CoAg2Al2 (I4mm), (100) surface plane, 11.8 Å film
functional: GGA-PBEsol
γ_surf: 1.48 J/m²

NbMo3C2N2 (P-6m2), neutral N vacancy (V(N)), 32-atom cell
functional: r2SCAN+D3(BJ)-ATM
D(E) averaged from about 0.4 eV below to about 0.4 eV above EF: 0.307 states/eV per atom

ordered Zr0.5Ti1.5N (Amm2), (010) surface plane, 3.5 Å film
functional: LDA
theoretical energy gap: 0.00 eV

HfZrNi2GaSb (Fdd2)
functional: HSE
theoretical energy gap: 0.66 eV

CoNi4Cu3 (P3m1)
functional: SevenNet-0 (machine-learned potential)
ΔEf: 0.04 eV atom⁻¹

HfIrCoAl (F-43m), (110) surface, 4.3 Å film
functional: HISS
remark: doubtful
WF: 3.98 eV

Li2TaVS4 (Amm2)
functional: GGA-PBEsol
remark: doubtful: it relaxed to a cell whose proportions differ from the given one's by over 8%
mean atomic volume: 14.6 Å^3/atom

Al2B3P4As (R3m), (11-20) surface plane, 5.2 Å film
functional: r²SCAN
γ_surf: 1.01 J/m²

Y2RuCo (Fm-3m), (110) surface plane, 9.4 Å film
functional: GGA-PBEsol
average distance from each atom to its closest neighbor: 2.753 Å
film thickness measured between the outermost atomic centers: 7.184 Å
shortest interatomic distance d_min: 2.671 Å

YRu2GeP (I4mm), neutral Ru vacancy (V(Ru)), 25-atom cell, from the pure elements
functional: GGA-PBEsol
formation enthalpy: 1.78 eV

Fe3CoPt2Ni6 (Pm)
functional: MACE-MPA-0 (machine-learned potential)
compression modulus: 198 GPa

CaV2O5 (Pmmn), W substitutional on vanadium (W(V)), 1 in 8
functional: GGA-PBEsol
remark: doubtful
total spin magnetic moment of the cell: 0.079 Bohr magnetons
largest local magnetic moment (spin contribution): 0.832 Bohr magnetons

ordered Mg0.5Cd0.5Te (P1), Ga substitutional on Cd (Ga(Cd)) (site 1 of 2), 1 in 8
functional: HSE
remark: doubtful: it includes the strain energy of another functional's geometry
energy of substitution: 1.32 eV

MgAg2TiS4 (I-4), P substituting for S, 1 in 16
functional: HISS
theoretical energy separation between the highest filled and lowest empty states: 1.315 eV
total spin magnetic moment of the cell: 1 Bohr magnetons
largest local magnetic moment (spin contribution): 0.380 Bohr magnetons

CrIr2Rh (Ama2), (100) surface plane, 8.5 Å film
functional: PET-OMat-S (machine-learned potential)
γ_surf: 2.40 J/m²

Sr3ZrAl2O9 (P-3m1), neutral O vacancy (V(O)) (next to 1 Al and 1 Zr), 45-atom cell, from the pure elements
functional: TM
remark: doubtful: it includes the strain energy of another functional's geometry
formation enthalpy: 0.61 eV